- Cl8Ge5Te6 (P-3, trigonal): r2SCAN+rVV10 mean atomic volume 31.8 Å^3/atom
- güggenite (Cu2MgO3): r2SCAN+U+rVV10 min. optical phonon freq. 99 1/cm
- Bi2Ta3Te5 (I-43m, cubic): r2SCAN+rVV10 mean atomic volume 24.5 Å^3/atom
- Ga2GeO5 (Pnma): DFT-r2SCAN mean atomic volume 11.9 Å^3/atom
- wulfenite (MoO4Pb) (I41/a, tetragonal), temperature: 900, bands: hse06, carriers: electrons, doping: 19: phonons at Γ and the response to a field (r2SCAN+U) low-frequency dielectric constant used as input to AMSET 28.4, effective POP energy 33 meV
- fluorite-type Al2Cu, (311) face: DFT-PBEsol surface energy σ 1.58 J/m^2
- B4DyFe (Cmmm, orthorhombic): DFT-r2SCAN theoretical density 7.59 g/cc, formation energy ΔEcp relative to the most competing phases -28 meV/atom, density of states at the Fermi energy 0.19 per eV per atom
- skutterudite CoSb3: DFT-r2SCAN magnetic moment 0.00 μ_B/atom